Calculated properties

TiHfSrBaO6 (space group Pmm2), -4.5% biaxial strain in the (001) plane by DFT (LDA) → ΔE vs. the undeformed cell 65.09 meV atom⁻¹, average in-plane normal stress (+ tensile, − compressive) -15.76 GPa
Ga2In2SbP3 (space group Cmm2), +3.6% shear strain between [100] and [010] by MACE-MPA-0+D3(BJ) (machine-learned potential) → ΔE vs. the undeformed cell 1.963 meV atom⁻¹, shearing stress 0.698 GPa
PtRhO4 (space group Pmmm), +2.4% biaxial strain in the (001) plane, other dimensions held by SevenNet-0 (machine-learned potential) → ΔE vs. the undeformed cell 23.01 meV atom⁻¹, average in-plane normal stress (+ tensile, − compressive) 13.13 GPa
InGe2SbS5, sheet, +1.2% biaxial strain in its plane by MACE-MPA-0 (machine-learned potential) → ΔE vs. the undeformed cell 1.915 meV atom⁻¹, mean in-plane 2D stress (positive = tensile) 1.742 N/m
ordered Sn0.125Si0.875 (space group Amm2), +2% biaxial strain in the (001) plane, other dimensions held by CHGNet 0.3.0 (machine-learned potential) → ΔE vs. the undeformed cell 6.611 meV atom⁻¹, average in-plane normal stress (+ tensile, − compressive) 2.193 GPa
Cd4YPO4 (space group P4/mmm), +0.8% biaxial strain in the (001) plane by rev-vdW-DF2 (remark: doubtful: it includes the strain energy of another functional's geometry) → ΔE vs. the undeformed cell 3.002 meV atom⁻¹
Ba3Ti2SnO9 (space group Cmmm), -1% biaxial strain in the (001) plane by MACE-MPA-0 (machine-learned potential) → ΔE vs. the undeformed cell 2.566 meV atom⁻¹, average in-plane normal stress (+ tensile, − compressive) -3.101 GPa
ordered Zn0.5Cd0.5O (space group Cm), -1% biaxial strain in the (010) plane by PET-OMAD-S (machine-learned potential) → ΔE vs. the undeformed cell 1.133 meV atom⁻¹, average in-plane normal stress (+ tensile, − compressive) -1.268 GPa
CuInC2O6 (space group R-3), +2.25% biaxial strain in the (0001) plane by PBEsol+D3(BJ) → ΔE vs. the undeformed cell 6.035 meV atom⁻¹, average in-plane normal stress (+ tensile, − compressive) 4.207 GPa
ordered AlAs0.25P0.75 (space group P-43m), +0.75% biaxial strain in the (111) plane by GFN1-xTB (tight binding) → ΔE vs. the undeformed cell 1.085 meV atom⁻¹, average in-plane normal stress (+ tensile, − compressive) 1.053 GPa
AlIn2N3 (space group P3m1), -1% biaxial strain in the (10-10) plane by DFT (PBEsol) → ΔE vs. the undeformed cell 2.386 meV atom⁻¹, average in-plane normal stress (+ tensile, − compressive) -2.672 GPa
alpha-quartz SiO2 (space group P3221), +1.5% biaxial strain in the (11-20) plane, other dimensions held by PBE+D3(BJ) → ΔE vs. the undeformed cell 2.009 meV atom⁻¹, average in-plane normal stress (+ tensile, − compressive) 1.615 GPa
ordered W0.5Mo0.5Si2 (space group P2), +3% biaxial strain in the (001) plane by hybrid DFT (HSE06) (remark: doubtful: it includes the strain energy of another functional's geometry) → ΔE vs. the undeformed cell 25.53 meV atom⁻¹
ordered W0.75Mo0.25S2 (space group Imm2), +1% biaxial strain in the (010) plane by PET-OMat-S+D3(BJ) (machine-learned potential) → ΔE vs. the undeformed cell 3.022 meV atom⁻¹, average in-plane normal stress (+ tensile, − compressive) 2.668 GPa
MgZnO2 (space group P-4m2), +3% shear strain between [100] and [001] by DFT (LDA) → ΔE vs. the undeformed cell 2.181 meV atom⁻¹, shearing stress 2.003 GPa
Hg2CdZnS2Te2 (space group P3m1), +2% biaxial strain in the (0001) plane by DFT (LDA) → ΔE vs. the undeformed cell 5.959 meV atom⁻¹, average in-plane normal stress (+ tensile, − compressive) 1.783 GPa
SiWO5 (space group Pm), +1.5% biaxial strain in the (001) plane by DFT (PBEsol) → ΔE vs. the undeformed cell 1.052 meV atom⁻¹, average in-plane normal stress (+ tensile, − compressive) 1.160 GPa
Sn2ZrS6 (space group C2/m), -2.25% biaxial strain in the (001) plane by rev-vdW-DF2 → ΔE vs. the undeformed cell 10.95 meV atom⁻¹, average in-plane normal stress (+ tensile, − compressive) -3.390 GPa
paraelectric hexagonal yttrium manganite (space group P63/mmc), -1% biaxial strain in the (10-10) plane by PET-OMat-S (machine-learned potential) → ΔE vs. the undeformed cell 1.988 meV atom⁻¹, average in-plane normal stress (+ tensile, − compressive) -2.483 GPa
Co2FeAl (space group Fm-3m), +1.5% uniaxial strain along [001] by EAM (force field) → ΔE vs. the undeformed cell 0.844 meV atom⁻¹, stress along the uniaxial loading direction (positive for tension) 1.459 GPa
Zn3CdSe3Te (space group Pmm2), +5.4% shear strain between [010] and [100] by PET-OMAD-S+D3(BJ) (machine-learned potential) → ΔE vs. the undeformed cell 3.027 meV atom⁻¹, shearing stress 0.733 GPa
α-Zr (space group P63/mmc), +2.25% shear strain between [0001] and [1-100] by EAM (force field) → ΔE vs. the undeformed cell 1.776 meV atom⁻¹, shearing stress 1.075 GPa
Ca2AsCl (space group P3m1), +3% biaxial strain in the (0001) plane, other dimensions held by PBE+D3 → ΔE vs. the undeformed cell 13.36 meV atom⁻¹, average in-plane normal stress (+ tensile, − compressive) 2.253 GPa
Hg3Cd2Se2Te3 (space group Imm2), +1.5% biaxial strain in the (001) plane by DFT (PBE) → ΔE vs. the undeformed cell 1.768 meV atom⁻¹, average in-plane normal stress (+ tensile, − compressive) 0.541 GPa
TiHfSe2Te2, two-dimensional (2D) nanosheet, +2.4% uniaxial strain in its plane, at right angles to a shortest lattice vector by PET-OMat-S (machine-learned potential) → ΔE vs. the undeformed cell 3.426 meV atom⁻¹, uniaxial stress (tension positive) 1.119 N/m
Mg2AuNi (space group P4/mmm), +1% biaxial strain in the (110) plane, other dimensions held by PET-OMAD-S (machine-learned potential) (remark: doubtful: it relaxed to a cell whose proportions differ from the given one's by over 8%) → ΔE vs. the undeformed cell 1.843 meV atom⁻¹, average in-plane normal stress (+ tensile, − compressive) 1.869 GPa
sodium orthoantimonate (space group P-43n), +1% biaxial strain in the (111) plane by PET-OMat-S (machine-learned potential) → ΔE vs. the undeformed cell 0.488 meV atom⁻¹, average in-plane normal stress (+ tensile, − compressive) 0.374 GPa
ZnMg2O3 (space group I4/mmm), +1.5% shear strain between [001] and [110] by rigid-ion Morse (force field) → ΔE vs. the undeformed cell 0.729 meV atom⁻¹, shearing stress 1.662 GPa
tetragonal zinc phosphide, -1% biaxial strain in the (001) plane by PET-OMat-S+D3(BJ) (machine-learned potential) → ΔE vs. the undeformed cell 1.242 meV atom⁻¹, average in-plane normal stress (+ tensile, − compressive) -1.129 GPa
Ge3Si3N8 (space group P-6), +2.4% biaxial strain in the (0001) plane, other dimensions held by PET-OMAD-S (machine-learned potential) → ΔE vs. the undeformed cell 19.45 meV atom⁻¹, average in-plane normal stress (+ tensile, − compressive) 10.96 GPa
Fe (space group I4/mmm), -1.6% uniaxial strain along [100] by MEAM (force field) (remark: doubtful) → ΔE vs. the undeformed cell 1.260 meV atom⁻¹, stress along the uniaxial loading direction (positive for tension) -2.278 GPa
Ag3Ir3Mo2W4 (space group Pm), -1% biaxial strain in the (001) plane by PET-OMAD-S (machine-learned potential) → ΔE vs. the undeformed cell 4.609 meV atom⁻¹, average in-plane normal stress (+ tensile, − compressive) -4.711 GPa